DFT results

Calculations on Sb migration by the vacancy mechanism in Ta2C (P-3m1) (on Ta's site, paired with a vacancy of Ta) with PBEsol on r2SCAN geometries (remark: not checked against measurements; activation energies built on it missed their lab check) yield an in-plane migration barrier, (001) plane of 4.99 eV, an upper-bound activation energy for migration in three dimensions of 6.55 eV and a highest transition-state energy among the impurity hops, referenced to the ground-state impurity–vacancy complex of 4.99 eV. With r²SCAN, we obtain for vacancy-assisted Au migration in Ni3Si (Pm-3m) (Ni-site substitutional–vacancy pair, vacancy also on the Ni site) (remark: not checked against measurements; an upper bound; activation energies built on it missed their lab check) a barrier to long-range 3D migration of 1.34 eV and a highest transition-state energy among the impurity hops, referenced to the ground-state impurity–vacancy complex of 0.68 eV. With r²SCAN, we obtain for vacancy-assisted Nb migration in Pd2Si (P-62m) (Pd-site substitutional–vacancy pair, vacancy also on the Pd site) (remark: not checked against measurements; activation energies built on it missed their lab check) an in-plane migration barrier, (001) plane of 1.81 eV and a highest transition-state energy among the impurity hops, referenced to the ground-state impurity–vacancy complex of 1.81 eV. Calculations on diffusion of the pair of substitutional Sn and a vacancy on Si sites along the Σ11 (113)[1-10] symmetric tilt grain boundary in fluorite NiSi2 with r²SCAN (remark: not checked against measurements) yield a migration barrier E_m, [1-10] direction of 2.13 eV, a migration barrier E_m, [33-2] direction of 3.16 eV, a migration barrier along the easiest direction, referenced to bulk of 0.64 eV and a migration barrier in the easiest direction minus the bulk's, plus the segregation energy of -0.82 eV. Calculations on vacancy-assisted Li migration in NbSi2 (P6_222) (Si-site substitutional–vacancy pair, vacancy also on the Si site) with PBEsol on r2SCAN geometries (remark: not checked against measurements; activation energies built on it missed their lab check) yield an activation energy for migration in the [001] direction of 0.80 eV, an upper-bound activation energy for migration in three dimensions of 1.34 eV and a highest transition-state energy among the impurity hops, referenced to the ground-state impurity–vacancy complex of 0.17 eV. Calculations on Ta hopping between interstitial positions in NbB2 (P6/mmm) with PBEsol on r2SCAN geometries (remark: not checked against measurements) yield an in-plane migration barrier, (001) plane of 1.16 eV, an upper-bound activation energy for migration in three dimensions of 2.09 eV and a highest saddle-point energy along the Ta diffusion path relative to bulk Ta of 12.62 eV. Calculations on In hopping between interstitial positions in ZrSi2 (Cmcm) (lattice parameters ordered b > a > c) with PBEsol on r2SCAN geometries (remark: not checked against measurements) yield an in-plane migration barrier, (010) plane of 1.82 eV, a barrier to long-range 3D migration of 2.19 eV and a highest saddle-point energy along the In diffusion path relative to bulk In of 5.61 eV. Calculations on diffusion of the pair of substitutional Mo and a vacancy on Ti sites along the (131) twin boundary in C54 TiSi2 (with a the shortest axis and c the longest) with GGA-PBEsol (remark: not checked against measurements; a path might leave an antisite behind; a lower path may exist) yield a migration barrier E_m, [10-1] direction of 4.64 eV. Calculations on Ga migration by the vacancy mechanism in HfN (Fm-3m) (on N's site, paired with a vacancy of N) with optB86b-vdW on r2SCAN geometries (remark: not checked against measurements; activation energies built on it missed their lab check) yield a barrier to long-range 3D migration of 3.47 eV and a highest transition-state energy among the impurity hops, referenced to the ground-state impurity–vacancy complex of 3.47 eV. Calculations on Al migration by the vacancy mechanism in RuSi (Pm-3m) (on Ru's site, paired with a vacancy of Ru) with r²SCAN (remark: not checked against measurements; an upper bound; activation energies built on it missed their lab check) yield a barrier to long-range 3D migration of 3.92 eV and a highest transition-state energy among the impurity hops, referenced to the ground-state impurity–vacancy complex of 1.40 eV. Calculations on Cr migration by the interstitial mechanism in BN (F-43m) (path: the lowest for long-range travel, charge 0) with HSE (remark: not checked against measurements) yield a migration barrier of 4.36 eV, a migration volume (positive if pressure raises the barrier) of 2.8 Å³, a lowest slope of migration energy vs. tensile biaxial strain in the (001) plane among hop orientations of -289 meV/%, a strain derivative of the migration barrier for biaxial strain in the (001) plane (tensile positive), maximum over orientations of -20 meV/%, a lowest (signed) strain coefficient of the migration energy among orientations, under uniaxial tension along [110] of -324 meV/% and a maximum strain derivative of the migration barrier over orientations, uniaxial stress along [110] (tensile strain positive) of 304 meV/%. With r²SCAN, we obtain for vacancy-assisted Ir migration in TiB2 (P6/mmm) (Ti-site substitutional–vacancy pair, vacancy also on the Ti site) (remark: not checked against measurements; activation energies built on it missed their lab check) an in-plane migration barrier, (001) plane of 5.55 eV, an upper-bound activation energy for migration in three dimensions of 9.01 eV and a highest transition-state energy among the impurity hops, referenced to the ground-state impurity–vacancy complex of 4.25 eV. Calculations on Ca hopping between interstitial positions in α-BeO (path: the lowest for long-range travel within one plane, charge +2) with HSE (remark: depends on the cell's size; not checked against measurements) yield a migration barrier of 2.01 eV, a migration volume (positive if pressure raises the barrier) of -0.1 Å³, a dE_m/dε for in-plane biaxial strain, (001) plane (ε > 0 in tension) of 216 meV/%, a lowest (signed) strain coefficient of the migration energy among orientations, under uniaxial tension along [100] of 70 meV/% and a maximum strain derivative of the migration barrier over orientations, uniaxial stress along [100] (tensile strain positive) of 86 meV/%. Calculations on Ag migration by the interstitial mechanism in zinc-blende ZnS (F-43m) (path: the lowest for long-range travel, charge +1) with GGA-PBEsol (remark: an unconfirmed saddle; not checked against measurements) yield a migration barrier of 0.26 eV. With optB86b-vdW on r2SCAN geometries, we obtain for vacancy-assisted Ni migration in ZrC (Fm-3m) (C-site substitutional–vacancy pair, vacancy also on the C site) (remark: not checked against measurements; activation energies built on it missed their lab check) a barrier to long-range 3D migration of 2.74 eV and a highest transition-state energy among the impurity hops, referenced to the ground-state impurity–vacancy complex of 1.17 eV. With PBEsol on r2SCAN geometries, we obtain for Sb migration by the vacancy mechanism in Hf (P63/mmc) (on Hf's site, paired with a vacancy of Hf) (remark: not checked against measurements) an in-plane migration barrier, (001) plane of 0.95 eV, an upper-bound activation energy for migration in three dimensions of 1.19 eV, a highest transition-state energy among the impurity hops, referenced to the ground-state impurity–vacancy complex of 0.95 eV and a vacancy–solute binding energy, positive for attraction of 0.23 eV.